Calculations on monoclinic (P21/c) ZrO2 with N on 3.12% of the anion sites and compensating vacancies on 1.56% of the O sites (clamped to the polar phase's (001) plane at +2% biaxial strain, in its own lowest orientation, Zr32O61N2 cell) with r2SCAN (remark: not checked against measurements) yield a shortest lattice parameter of the pseudocubic cell of 5.174 Å, a b$_{pc}$ (a$_{pc}$ ≤ b$_{pc}$ ≤ c$_{pc}$) of 5.176 Å and a longest pseudocubic lattice constant of 5.387 Å. With r2SCAN+rVV10, we obtain for Al-W co-doped m-Hf$_{0.5}$Zr$_{0.5}$O$_2$ (P21/c), 12.5 cat% Al and 6.25 cat% W (σ = 0, single SQS configuration, Hf$_{13}$Zr$_{13}$Al$_4$W$_2$O$_{64}$) (remark: not checked against measurements) a shortest lattice parameter of the pseudocubic cell of 5.072 Å, a b$_{pc}$ (a$_{pc}$ ≤ b$_{pc}$ ≤ c$_{pc}$) of 5.088 Å and a longest pseudocubic lattice constant of 5.316 Å. With r2SCAN+rVV10, we obtain for antipolar orthorhombic (Pbca) Hf0.5Zr0.5O2 with Ti on 6.25% of the cation sites (clamped to the polar phase's (111) plane at +2% biaxial strain, in its own lowest orientation, one quasi-random Hf15Zr15Ti2O64 cell) (remark: not checked against measurements) a shortest lattice parameter of the pseudocubic cell of 5.044 Å, a b$_{pc}$ (a$_{pc}$ ≤ b$_{pc}$ ≤ c$_{pc}$) of 5.091 Å and a longest pseudocubic lattice constant of 5.273 Å. Calculations on Y-V co-doped m-ZrO$_2$ (P21/c), 9.38 cat% Y and 9.38 cat% V (σ = 0, single SQS configuration, Zr$_{26}$Y$_3$V$_3$O$_{64}$) with HSE06 (remark: not checked against measurements) yield a shortest lattice parameter of the pseudocubic cell of 5.144 Å, a b$_{pc}$ (a$_{pc}$ ≤ b$_{pc}$ ≤ c$_{pc}$) of 5.165 Å and a longest pseudocubic lattice constant of 5.382 Å.